Computed values

crystal & space group & system & functional & remark & result \\
\hline
theta-Al2O3 & C2/m & Ga on Al's site next to interstitial H, charge +1, C1 symmetry, local vibrational mode: the 3rd highest of 3, a bend or wag of H across its bonds to O and O & HSE06 at r2SCAN's lattice & - & harmonic wavenumber (100-site cell, one k-point) 1446 cm-1 \\
adsorbate-free Ir(111) & - & band of the Hf-Cl stretch of Cl bonded to Hf (2 modes per cell) at the reacting site after the step HfCl4 → HfCl3* + Cl*, 1.0 nm² supercell & PBEsol & such values missed their lab check in r2SCAN+rVV10; the product may have lower forms & harmonic wavenumber (intensity-weighted mean) 362 cm-1 \\
cubic indium phosphide & F$\bar{4}$3m & In vacancy next to a Si atom occupying an In lattice site, charge -1, C1 symmetry, local vibrational mode: the 7th highest of 7, in a phonon gap & r2SCAN & its lab check passed, but had no case like this; a nearby empty level may soften the modes too much & harmonic wavenumber 206 cm-1; harmonic wavenumber (³⁰Si in place of ²⁸Si at the defect's Si) 204 cm-1 \\
clean Si(001)-2×1 & - & band of the Si-H stretch of SiH bonded to Ge and two Si (one mode per cell) at the reacting site after the step Ge2H6(g) → Ge2H5* + H* (at the two atoms of one dimer (bare Si and bare Ge)), 2.4 nm² cell & PBEsol & the product may have lower forms & harmonic wavenumber 2086 cm-1 \\